[BEEF-vdW] AuPt4CrP (space group P4/mmm): mean atomic volume = 16.1 Å^3/atom